β-BeO, (100)-plane biaxial strain: +3%, cell clamped out of plane / SCAN / hole mass (harmonic mean over directions): 1.318 m_e / median energy of the optical transitions: 14.62 eV / energy relative to the unstrained cell: 19.08 meV/atom / mean in-plane stress, positive in tension: 14.49 GPa
GeZrO3 in R3m, no. 160 / GGA-PBEsol (remark: doubtful) / hole mass (harmonic mean over directions): 1.419 m_e
CsNaVF2Br4 in I-4m2 / GGA-PBEsol / hole mass (harmonic mean over directions): 3.203 m_e / largest spin moment on one atom: 0.948 μB
BiBaPO6 in P312, no. 149 / HSE06 hybrid DFT (remark: doubtful) / hole mass (harmonic mean over directions): 5.602 m_e
Pb5STe4 in Imm2, no. 44 / r2SCAN meta-GGA (remark: doubtful) / hole mass (harmonic mean over directions): 0.173 m_e
C3H5N9 in P-1, at 3 GPa / GAM (remark: doubtful) / hole mass (harmonic mean over directions): 4.741 m_e
Cd4ScAlO7 in P63/mmc, on the lattice of Zn4ScAlO7 / r2SCAN meta-GGA (remark: doubtful) / hole mass (harmonic mean over directions): 1.115 m_e
Cr2CdGeO6 in R3, no. 146 / r2SCAN meta-GGA (remark: doubtful) / hole mass (harmonic mean over directions): 3.974 m_e
delafossite AgInO2 in R-3m, no. 166, [1-100], [11-20] shear strain component = +3.38% / GGA-PBEsol (remark: doubtful: the gap is so narrow that the bands may be inverted) / hole mass (harmonic mean over directions): 0.767 m_e
GaYO3 in P4mm, no. 99, keeping the BiGaO3 lattice / DFT-LDA / hole mass (harmonic mean over directions): 0.984 m_e
LiAgAlInS4 in I-4 / AM05 / hole mass (harmonic mean over directions): 1.547 m_e
Hg2Cd5S7 in I-4m2 / r2SCAN meta-GGA / hole mass (harmonic mean over directions): 0.349 m_e / shear modulus (Hill average): 16.32 GPa / Young's modulus (Hill average): 44.90 GPa / elastic constant C11: 87.99 GPa / elastic constant C12: 38.11 GPa
In2YKCl6 in R3, no. 146 / GGA-PBEsol / hole mass (harmonic mean over directions): 2.693 m_e
Ga4TeSe3 in R3m / rev-vdW-DF2 / hole mass (harmonic mean over directions): 0.172 m_e / energy relative to the Pm order: -3.929 meV/atom
MgZnO2 in C2/m, -1.5% biaxial strain in the (001) plane / GGA-PBEsol (remark: doubtful) / hole mass (harmonic mean over directions): 1.033 m_e
r-BN in R3m, at 4.5 GPa / rVV10 (remark: doubtful) / hole mass (harmonic mean over directions): 0.911 m_e
Pb5Se2S2Te in Immm / r2SCAN meta-GGA / hole mass (harmonic mean over directions): 0.129 m_e
BSc3N4 in Imm2, no. 44 / r2SCAN meta-GGA / hole mass (harmonic mean over directions): 0.763 m_e
H8NC3Cl in P2_1/c, no. 14, +2.4% axial strain in the [010] direction / GGA-PBEsol / hole mass (harmonic mean over directions): 2.878 m_e / energy relative to the unstrained cell: 0.186 meV/atom / uniaxial stress, positive in tension: 0.266 GPa
HgLi2GeS2Se2 in Fmm2, no. 42 / r2SCAN meta-GGA (remark: doubtful) / hole mass (harmonic mean over directions): 1.083 m_e
Ne in Im-3m, no. 229, under biaxial strain of +2% in the (001) plane / rVV10 (remark: doubtful: two programs disagree under rVV10) / hole mass (harmonic mean over directions): 4.855 m_e
zinc-blende ZnTe / GGA-PBEsol / hole mass (harmonic mean over directions): 0.184 m_e [lab value: hole mass 0.6 m_e (300 K)]
BaSF in C2/m, no. 12 / WC (remark: doubtful) / hole mass (harmonic mean over directions): 2.451 m_e
CdGeO3 in R-3c, no. 167, at 5 GPa / DFT-LDA / hole mass (harmonic mean over directions): 1.886 m_e
B7As3Sb4 in R3, no. 146, under biaxial strain of -1.2% in the (0001) plane / r2SCAN meta-GGA / hole mass (harmonic mean over directions): 0.222 m_e / energy relative to the unstrained cell: 4.713 meV/atom / mean in-plane stress, positive in tension: -3.931 GPa
CdH2F4 in Fddd, no. 70 / EV93 (remark: doubtful) / hole mass (harmonic mean over directions): 6.336 m_e
AlGa2B2N5 in Imm2, no. 44, [010], [001] shear strain component = +5.4% / r2SCAN meta-GGA (remark: doubtful) / hole mass (harmonic mean over directions): 0.809 m_e
Ga3AlN4 in Amm2, no. 38 / DFT-LDA / hole mass (harmonic mean over directions): 0.719 m_e
cubic MnTlCl3 / r2SCAN meta-GGA / hole mass (harmonic mean over directions): 1.290 m_e / largest spin moment on one atom: 4.456 μB [lab value: MnTlCl3 (phase not stated): ordered moment 4.7 μB (for Mn, 77 K)]
Li3SbS3 in R-3, no. 148, under biaxial strain of +1% in the (0001) plane / r2SCAN meta-GGA / hole mass (harmonic mean over directions): 0.852 m_e / energy relative to the unstrained cell: 0.781 meV/atom / mean in-plane stress, positive in tension: 0.644 GPa
PbMn2Cl6 in P-31m / DFT-LDA / hole mass (harmonic mean over directions): 1.158 m_e / largest spin moment on one atom: 4.255 μB / magnetocrystalline anisotropy (positive for an easy axis): -0.049 meV/atom / magnetocrystalline anisotropy per volume (positive for an easy axis): -0.316 MJ/m³ / orbital moment of the most magnetic element: 0.009 μB
C6H4N2O4 in P2_1/c, no. 14, at 4.5 GPa / rVV10 / hole mass (harmonic mean over directions): 1.989 m_e